Crystal  System  Theory  Remark  Result
gas-phase formation of Pt(CH$_{3}$)Br(CO)$_{2}$ and CH$_{4}$ from Pt(CH$_{3}$)$_{2}$(CO)$_{2}$ and HBr by protonolysis  -  ωB97M-V//ωB97X-D3(BJ)  this method missed its lab check on transition metals' reaction enthalpies  reaction enthalpy at 298 K -119.8 kJ/mol; Gibbs energy of reaction at 100 °C and 1 bar -116.0 kJ/mol; Gibbs energy of reaction at 200 °C and 1 bar -114.7 kJ/mol; Gibbs energy of reaction at 300 °C and 1 bar -113.3 kJ/mol; Gibbs energy of reaction at 400 °C and 1 bar -111.7 kJ/mol
gas-phase ligand exchange Rh(acac)(cod) + AlH(CH3)2 → RhH(cod) + Al(acac)(CH3)2  acac: acetylacetonate, cod: 1,5-cyclooctadiene  ωB97M-V//ωB97X-D3(BJ)  not checked against measurements  reaction enthalpy at 298 K -78.7 kJ/mol; Gibbs energy of reaction at 100 °C and 1 bar -82.7 kJ/mol; Gibbs energy of reaction at 200 °C and 1 bar -84.5 kJ/mol; Gibbs energy of reaction at 300 °C and 1 bar -86.4 kJ/mol; Gibbs energy of reaction at 400 °C and 1 bar -88.4 kJ/mol
the gas-phase insertion Nb(CH3)3Cl2 + SiCl2 → Nb(SiCl2CH3)(CH3)2Cl2  -  r2SCAN-D4//ωB97X-D3(BJ)  the same calculation in ωB97M-V missed its lab check on transition metals' reaction enthalpies  reaction enthalpy at 298 K -187.7 kJ/mol
homogeneous gas reaction in which IrH(CO)$_{3}$ oxidatively adds HI to afford IrH$_{2}$I(CO)$_{3}$  -  ωB97M-V//ωB97X-D3(BJ)  this method missed its lab check on transition metals' reaction enthalpies; the path may end in a higher isomer of the product  reaction enthalpy at 298 K -141.3 kJ/mol; Gibbs energy of reaction at 100 °C and 1 bar -83.4 kJ/mol; Gibbs energy of reaction at 200 °C and 1 bar -67.2 kJ/mol; Gibbs energy of reaction at 300 °C and 1 bar -51.0 kJ/mol; Gibbs energy of reaction at 400 °C and 1 bar -34.9 kJ/mol
abstraction reaction CH$_{3}$ + Nb(N(CH$_{3}$)$_{2}$)5 → Nb(CH$_{3}$NCH$_{2}$)(N(CH$_{3}$)$_{2}$)4 + CH$_{4}$ (gas phase)  -  PW6B95-D3(BJ)//ωB97X-D3(BJ)  the same calculation in ωB97M-V missed its lab check on transition metals' reaction enthalpies  reaction enthalpy at 298 K -118.8 kJ/mol
the gas-phase oxidative addition Rh(Me-amd)(CO)2 + HF → RhH(Me-amd)F(CO)2  Me-amd: N,N'-dimethylacetamidinate  PBE0-D3(BJ)//ωB97X-D3(BJ)  the same calculation in ωB97M-V missed its lab check on transition metals' reaction enthalpies; a species has a lower, rearranged form  reaction enthalpy at 298 K 63.0 kJ/mol
gas-phase silylation reaction In(CH$_{3}$)$_{3}$ + Si$_{2}$Cl$_{6}$ → In(SiCl$_{3}$)(CH$_{3}$)$_{2}$ + SiCl$_{3}$CH$_{3}$  -  PW6B95-D3(BJ)//ωB97X-D3(BJ)  not checked against measurements  reaction enthalpy at 298 K -80.6 kJ/mol
homogeneous gas reaction in which Rh(CH$_{2}$CHCH$_{2}$)(CO)$_{2}$ oxidatively adds SiH$_{2}$Cl$_{2}$ to afford Rh(CH$_{2}$CHCH$_{2}$)(SiH$_{2}$Cl)Cl(CO)$_{2}$  -  ωB97M-V//ωB97X-D3(BJ)  this method missed its lab check on transition metals' reaction enthalpies; the path may end in a higher isomer of the product  reaction enthalpy at 298 K 9.7 kJ/mol; Gibbs energy of reaction at 100 °C and 1 bar 77.1 kJ/mol; Gibbs energy of reaction at 200 °C and 1 bar 95.7 kJ/mol; Gibbs energy of reaction at 300 °C and 1 bar 114.2 kJ/mol; Gibbs energy of reaction at 400 °C and 1 bar 132.5 kJ/mol
gas-phase formation of Ga(NH$_{2}$)$_{2}$F and HF from Ga(NH$_{2}$)F$_{2}$ and NH$_{3}$ by protonolysis  -  r2SCAN-D4//ωB97X-D3(BJ)  -  reaction enthalpy at 298 K 47.6 kJ/mol
vapor-phase conversion of PtCl2(CO)2 and In(CH3)3 into Pt(CH3)Cl(CO)2 and In(CH3)2Cl by exchange of ligands  -  r2SCAN-D4//ωB97X-D3(BJ)  not checked against measurements  reaction enthalpy at 298 K -99.2 kJ/mol
homogeneous gas reaction in which RhCl(CO)$_{2}$ oxidatively adds PH$_{3}$ to afford RhH(PH$_{2}$)Cl(CO)$_{2}$  -  CCSD(T)//ωB97X-D3(BJ)  the same calculation in ωB97M-V missed its lab check on transition metals' reaction enthalpies; a species has a lower, rearranged form; the bond is only partly broken in the product  reaction enthalpy at 298 K -56.0 kJ/mol
the gas-phase insertion NiCl2 + SiF2 → Ni(SiClF2)Cl  -  PW6B95-D3(BJ)//ωB97X-D3(BJ)  the same calculation in ωB97M-V missed its lab check on transition metals' reaction enthalpies; the bond is only partly broken in the product  reaction enthalpy at 298 K -119.9 kJ/mol
MoI$_{4}$ + SiCl$_{2}$ → Mo(SiCl$_{2}$I)I$_{3}$ (insertion, gas phase)  -  PBE0-D3(BJ)//ωB97X-D3(BJ)  the same calculation in ωB97M-V missed its lab check on transition metals' reaction enthalpies; the bond is only partly broken in the product  reaction enthalpy at 298 K -134.7 kJ/mol
gas-phase formation of NbBrCl$_{4}$ and HCl from NbCl$_{5}$ and HBr by protonolysis  -  CCSD(T)//ωB97X-D3(BJ)  the same calculation in ωB97M-V missed its lab check on transition metals' reaction enthalpies  reaction enthalpy at 298 K -3.9 kJ/mol
gas-phase reaction Rh(hfac)(CO) + CH$_{3}$CH$_{2}$I → Rh(C$_{2}$H$_{5}$)(hfac)I(CO)  hfac: hexafluoroacetylacetonate  PBE0-D3(BJ)//ωB97X-D3(BJ)  the same calculation in ωB97M-V missed its lab check on transition metals' reaction enthalpies  reaction enthalpy at 298 K -165.8 kJ/mol
CuI + SiF$_{2}$ → Cu(SiF$_{2}$I) (insertion, gas phase)  -  CCSD(T)//ωB97X-D3(BJ)  the same calculation in ωB97M-V missed its lab check on transition metals' reaction enthalpies; a species has a lower, rearranged form  reaction enthalpy at 298 K -111.3 kJ/mol